Calculated properties

Within HSE06 on r²SCAN geometries, interstitial hydrogen at the 30° Shockley partial with an phosphorus core in InP (F-43m, cubic) (Burgers vector 1/6⟨112⟩, line along ⟨110⟩, glide plane (111), core structure: glide set, with its core atoms paired along the line, one defect per 16.7 Å of line) (remark: not checked against measurements) is found to have a ground-state charge of the core-segregated defect with EF at the middle of the band gap of -1 e, a stable q (bulk site, EF − EV = Eg/2) of 1 e and an ε(+1/-1) − E_VBM in the bulk of 1.33 eV.
Within RPBE+D4, diffusion of titanium in bulk copper (remark: the same calculation in r2SCAN missed its lab check) is found to have a Q = E_f + Em (E_f = 0 if no defect must form) of 2.40 eV.
diffusion of the pair of substitutional As and a vacancy on Si sites along the (101) twin boundary in C54 TiSi2 (a shortest, c longest) was studied in DFT (r2SCAN) (remark: not checked against measurements), where its activation energy for migration along [010] equals 1.98 eV, its activation energy for migration along [-101] equals 1.91 eV, its lowest activation energy for migration along the boundary minus that in the bulk equals 1.21 eV and its migration barrier in the easiest direction minus the bulk's, plus the segregation energy equals -0.06 eV.
W diffusion along the coincidence interface of Ru(0001) with Ta-terminated WC-type TaN(0001) (16:13 coincidence cell, rotation angle 13.9°, TaN strained by 2.2% and 2.2%) was studied in DFT (r2SCAN) (remark: this method missed its lab check; an idealized interface), where its relative energy of substitutional W, referenced to the most stable W state there equals 0.00 eV.
Al/Cu-terminated θ-CuAl2(101) with adsorbed cyclo[CCH2CH2CHCHCH2CH2CH] was studied in r²SCAN+rVV10//rev-vdW-DF2 (remark: the same calculation in rev-vdW-DF2 missed its lab check), where its energy of formation from CH4(g) and H2(g) equals 8.54 eV.
NaCl-type Al0.67Sc0.33N with silicon substituting for 4.17% of the cations and carbon for 4.17% of the anions (zero external stress, random alloy modelled by one Al30Sc16Si2C2N46 SQS) was studied in r²SCAN+rVV10, where its mean net Bader charge of Al equals 2.52 e, its mean net Bader charge of Sc equals 1.88 e, its mean net Bader charge of Si equals 2.99 e, its mean net Bader charge of N equals -2.31 e and its mean net Bader charge of C equals -2.78 e.
Within r²SCAN ΔSCF on r²SCAN+rVV10 geometries, a surface Zr atom (bonded to 6 O, and to F of the adsorbate; 1.6 Å below the adsorbate-free surface's top heavy atom) beside intact adsorbed CHF3 on hydroxylated monoclinic ZrO2(-111), with 4.5 bridging OH per nm² (coverage 0.75 per nm²) (remark: its lab check passed, but had no case like this; less sure for a transition metal in a compound) is found to have a Zr 3d5/2 BE shift from the substrate signal of -0.18 eV, a Zr 3d5/2 CLS in the initial-state approximation, relative to the substrate peak of -0.30 eV and a Zr 3d5/2 core-level shift from the substrate line (final-state part only) of 0.12 eV.
Within rev-vdW-DF2//r²SCAN+rVV10, the reaction Ga(NMe2)2* + F* + Ga(NMe2)3(g) → Ga(NMe2)3* + GaF(NMe2)2(g) at the added Ga atom (originally bonded to 6 F) on (01-12) surface of GaF3 with one extra GaF3 unit (surface unit cell of 2.01 nm²) (remark: not checked against measurements; a state may be metastable) is found to have a reaction energy for uptake of the ligand of 0.15 eV.
Within DFT (r2SCAN), an O atom (bonded to 4 Zn; 2.77 Å from the defect) at an O vacancy with one H 2.9 Å away (charge -1; as H on metal; the missing O was bonded to 1 Ga and 3 Zn; the metals nearest to the vacant site are Zn at 1.7 Å, Ga at 1.7 Å, Zn at 1.7 Å, Zn at 2.6 Å and Zn at 2.9 Å) in amorphous indium gallium zinc oxide with an atomic ratio of In:Ga:Zn = 1:3:6 (remark: not checked against measurements; a learned potential made the glass; metals trap two of the electrons, and in HSE06 such forms are almost never as stable as charge +1; without the cell's charged background, about 0.2 eV higher per unit of positive charge; with the core hole its sign may differ) is found to have an initial-state O 1s core-level binding energy shift relative to the O average in the defect-free film of -0.02 eV and an initial-state O 1s core-level binding energy shift relative to the same atom in the defect-free structure of 0.16 eV.
Within transition-state theory on r²SCAN+rVV10, the reaction Si-O + H2S → Si-SH + H-O of one molecule with one Si-O bond in CH2-bridged OSG (SiCOH) with CH2 at 25% of the bridging sites (modeled as Si32C16O48H32) (for one representative 1.62 Å Si–O bond, attacked Si coordinated by 3 O and 1 C, leaving O by 2 Si, Si–O–Si angle 133°) (remark: not checked against measurements; the glass is a bond-switching model; the attacked bond doesn't fully break; no tunnelling or back reaction) is found to have a log10 of the pre-exponential factor in s⁻¹ at 900 °C, including the zero-point contribution of 11.1.
the reaction Ru(acac)2(CO)2* → Ru(acac)(CO)2* + acac* on Ru(10-11) (acac: acetylacetonate) was studied in harmonic transition-state theory on r²SCAN+rVV10//rev-vdW-DF2 (remark: the same calculation in rev-vdW-DF2 missed its lab check on barriers), where its log10(kf/s⁻¹) at 200 °C equals 10.1, its log10(kf/s⁻¹) at 300 °C equals 10.6, its log10(kf/s⁻¹) at 400 °C equals 10.9, its log10 of the reverse rate coefficient in s⁻¹ per surface site at 300 °C, for unit coverages of the reacting species equals -0.5 and its common logarithm of the reaction probability per molecule striking the surface from the gas at 300 °C equals 0.0.
O on N's site near the interface of SiO2 on Si3N4 (0.5 Å into the amorphous Si3N4 from interface 2, at a site bonded to 3 Si) was studied in hybrid DFT (HSE06) (remark: one site in one model; this method missed its lab check), where its (0/-1) charge transition level above the a-SiO2 VBM equals 4.98 eV and its CTL (0/-1) depth below the a-SiO2 CBM equals 2.49 eV.
Within DFT (r2SCAN), an O atom (bonded to 1 In and 2 Ga; 2.54 Å from the defect) at an O vacancy (charge +2; the missing O was bonded to 2 Ga and 1 Zn; nearest metals Ga at 2.1 Å, Ga at 2.4 Å, Ga at 2.8 Å, Ga at 3.0 Å and Zn at 3.2 Å) in amorphous indium gallium zinc oxide with an atomic ratio of In:Ga:Zn = 1:4:1 (remark: such values missed their lab check; a learned potential made the glass) is found to have an electric quadrupole coupling constant C_Q of the O-17 nucleus of 6.21 MHz and an EFG asymmetry parameter η of 0.28.
Within RPBE ΔSCF on r²SCAN+rVV10 geometries, a C atom (in C5H7O2; bonded to O and 2 C, and to Rh of the surface; one of 2 alike) of the adsorbed product of the step Cu(acac)2 → Cu(acac)* + acac* on bare Rh(111) (coverage 1.01 per nm²) (remark: not checked against measurements; the product may have lower forms) is found to have a XPS chemical shift of C 1s vs. C bonded to 4 H in CH4(g) (adsorbate-free surface work function added) of -0.87 eV.
the aqueous cleavage of the Si-O bond of Si(OH)2-O in the ring Si(OH)2O(SiH2O) (a cluster model of strained SiO2) by HO2⁻ (keeping its O-O bond) (associative attack at 1 molar etchant, with 3 more water molecules included explicitly) was studied in DLPNO-CCSD(T)/CBS//B3LYP-D4 plus ωB97M-V/SMD solvation (remark: this method missed its lab check), where its ΔGRC relative to isolated reactants (T = 25 °C) equals -22.2 kJ/mol, its ΔG‡(TS1) vs. separated reactants (Si–O formation, 25 °C) equals 17.3 kJ/mol, its Gibbs free energy change for forming the intermediate adduct from the separated reactants at 25 °C equals -49.9 kJ/mol, its Gibbs free energy of TS2 (Si–O bond cleavage) relative to the separated reactants at 25 °C equals -45.8 kJ/mol and its Gibbs energy ΔG of the post-reactive complex relative to the reactants at infinite separation (25 °C) equals -93.9 kJ/mol.
Within DFT (r2SCAN), a Ga atom (bonded to 5 O; 3.92 Å from the defect) at an O vacancy (charge 0; the missing O was bonded to 1 In and 2 Ga; nearest metals Ga at 1.5 Å, In at 1.9 Å, Ga at 2.4 Å, Ga at 3.3 Å and Ga at 3.7 Å) in amorphous In-Ga-Zn oxide (In:Ga:Zn = 2:3:1) (remark: not checked against measurements; a learned potential made the glass; with the core hole its sign may differ) is found to have an initial-state Ga 1s core-level binding energy shift relative to the Ga average in the defect-free film of -0.34 eV and an initial-state Ga 1s core-level binding energy shift relative to the same atom in the defect-free structure of 0.06 eV.
the reaction in which Br2 in water oxidizes the gallium–arsenic bond of the GaAs model cluster GaCl2(H2O)-AsH2 (multistep oxidation in 1 M etchant with 3 extra explicit solvent waters) was studied in LC-ωPBE-D3(BJ)/SMD//B3LYP-D4 (remark: this method missed its lab check; the metal has fewer neighbors than in many solids, so may react far more easily than its film; the metal may hold too few waters; ωB97M-V's barriers on metals are below measured ones), where its ΔG‡(25 °C, largest rise from reactants or any earlier minimum) equals 1.3 kJ/mol and its log10 of the Eyring rate constant per bond (s⁻¹) at 25 °C and 1 M etchant equals 12.6.
Within HSE06-D3(BJ)//r²SCAN+rVV10, the reaction O-H* + InI3 → O-InI2* + HI (first ligand exchange) on hydroxylated bixbyite In2O3(111) (3.4 bridging OH nm⁻²) (surface cell area 1.78 nm²) (remark: not checked against measurements) is found to have an adsorption energy before reaction (negative if bound) of -2.83 eV, an energy of reaction between isolated reactants and isolated products of -0.51 eV and an overall reaction energy at the best site found, separated reactants to separated products of -0.61 eV.
Within DD-PBE0 on HSE06 geometries, a lanthanum–lanthanum defect pair (La_Zr–La_Zr) in ZrSiO4 (I4_1/amd, tetragonal) (charge -1, spin 1/2, about Cs symmetry, nucleus: O with 1 Si at 1.60 Å and 2 La at 2.32 to 2.38 Å, 2.9 Å from the atom with the most spin) is found to have a ¹⁷O Fermi contact term of -11.1 MHz, a ¹⁷O dipolar hyperfine coupling T (A∥ = a_iso + 2T) of -18.9 MHz, an oxygen-17 quadrupole coupling constant (QCC) of 2.45 MHz and a net spin within the atom's Voronoi cell of 0.113 electrons.
Tantalum at an interstitial site (Ta_i) in alpha-GaN (N↑ − N↓ equivalent to 1 μB at q = +2 and 0 μB at q = +1, higher-lying local minimum at q = +1) was studied in HISS (remark: the same atoms are lower as another defect), where its mass-weighted structural difference ΔQ = (Σ mi ΔR_i²)^½ between charge states +2 and +1 equals 5.44 amu^½ Å and its ΔR_max between charge states +2 and +1 equals 0.47 Å.
Within G0W0@ωB97X-D3(BJ)//ωB97X-D3(BJ), gaseous Mo(CO)5(NMe3) (name: pentacarbonyl(trimethylamine)molybdenum) (remark: not checked against measurements) is found to have a negative of the energy of occupied level 19 relative to vacuum, counted from the highest, degenerate levels grouped of 23.8 eV, a negative of the energy of occupied level 20 relative to vacuum, counted from the highest, degenerate levels grouped of 29.6 eV, a negative of the energy of occupied level 21 relative to vacuum, counted from the highest, degenerate levels grouped of 33.3 eV and a negative of the energy of occupied level 22 relative to vacuum, counted from the highest, degenerate levels grouped of 34.2 eV.
A nitrogen–silicon defect pair (N_O–Si_Hf) in HfZrO4 (Pc, monoclinic) (polar orthorhombic phase, Hf and Zr in alternate (001) planes, charge +3, on the O site with 2 Hf at 2.04 to 2.13 Å and 1 Zr at 2.17 Å, atom: N with 2 O at 1.46 to 1.47 Å and 1 Si at 1.81 Å, part of the defect) was studied in PBEsol ΔSCF on r²SCAN geometries (remark: such values missed their lab check), where its N 1s XPS chemical shift vs. N on the O site (q = -1) equals 5.95 eV.
Within PBEsol ΔSCF on r²SCAN+rVV10 geometries, a B atom (in B2H4; bonded to 2 H and B, and to 3 Ta of the surface; one of 2 alike) of reacted B2H6 (split into 2 × BH2 (on Ta) and 2 × H (on Ta)) on bare Ta(110) surface (adsorbate coverage of 0.81 per nm²) (remark: its lab check passed, but had no case like this; other products may be lower) is found to have a B 1s core-level binding energy relative to EF (calibrated against one experimental peak) of 188.11 eV.
Within hybrid DFT (HSE06), substitutional vanadium in cubic diamond (C) (charge 0, spin 1/2, about D2d symmetry, nucleus: C with 4 C at 1.53 to 1.55 Å, 3.92 Å from the atom with the most spin, mean of 4 alike) is found to have an A_iso(¹³C) of -1.23 MHz, an anisotropic ¹³C HFC A_aniso (A∥ = A_iso + 2A_aniso) of 0.17 MHz, a net spin within the atom's Voronoi cell of -0.001 electrons and a PAW-sphere p spin population of the atom of -0.001 electrons.
Al(CH3)2Cl adsorbed on Al-terminated γ-TiAl(110) precovered with 4.4 N(CH3)2 per nm² (1.37 nm² surface supercell) was studied in rev-vdW-DF2, where its largest Al-C bond length inside the adsorbate equals 1.96 Å and its aluminum–chlorine bond length in the adsorbate equals 2.16 Å.
Within PBEsol on r²SCAN geometries, cobalt diffusing by the vacancy mechanism in ZrC (Fm-3m, cubic) (on the C sublattice, in a pair with one C vacancy) is found to have a local magnetic moment on Co in the transition state of 0 Bohr magnetons.
Within r²SCAN+rVV10, the etch step *PdCl + *Cl → PdCl2(g) (the Pd is an adatom, and takes Cl from the terrace) on Pd(111) with 1.0 Cl per nm² on its terrace (1.05 nm² cell) (remark: not checked against measurements; a higher saddle may lie on the way; r2SCAN+rVV10's magnetism here may be an artefact) is found to have an energy barrier of 0.04 eV and a reverse reaction barrier with the products still adsorbed of 0.35 eV.
In_Si near the a-SiO2/a-InGaZnO4 interface (within a-SiO2, 0.9 Å beyond interface 2, first shell of 4 O) was studied in DFT (r2SCAN) (remark: one site in one model; includes a wider rearrangement of the stack; involves a charge at which the stack's own anions bond to each other; not converged with the cell's size; the same calculation in HSE06 missed its lab check), where its defect effective U parameter centered on charge state 0 equals 1.05 eV.
Within r²SCAN+rVV10, one Ga atom on free-standing monolayer 1H-WSe2 with two neighbouring Se vacancies in the upper face (where it lands from below) is found to have a QB(Ga) of 0.60 e, a m_Hirshfeld(Ga) of 0.00 Bohr magnetons, a net spin magnetization of 1 Bohr magnetons and a nearest-neighbor Ga–Se distance of 2.72 Å.
Bismuth substituting for barium (Bi_Ba) in tetragonal perovskite BaTiO3 (under the most favourable growth conditions for the dopant, Δμ_Bi = 0 eV and Δμ_Ba = -4.69 eV relative to the elemental phases) was studied in r²SCAN with HSE06 band edges (remark: the perfect host is probably unstable at 0 K; not checked against measurements), where its E_form at the VBM (q = +1) equals -2.50 eV and its defect formation enthalpy with the Fermi energy at midgap equals -0.85 eV.
Within r²SCAN-D4/SMD//B3LYP-D4, the reaction in which H2O2 in water oxidizes the germanium–selenium bond of the GeSe model cluster GeH2(OH)-SeGeH3 (3 further explicit waters, etchant at 1 mol/L, a second alternative to the lowest path found, multistep oxidation) (remark: this method missed its lab check) is found to have a ΔG‡(25 °C, largest rise from reactants or any earlier minimum) of 82.6 kJ/mol.
an interstitial Ti solute atom in hydrogenated amorphous silicon carbonitride SiCN:H (21% H) (charge state q = +4, lowest-energy site per supercell, averaged over supercells) was studied in DFT (r2SCAN) (remark: this method missed its lab check; the glass is a bond-switching model; the guest binds to a flaw of the glass in some cells), where its shortest Ti–X distance (X = any atom) equals 1.75 Å.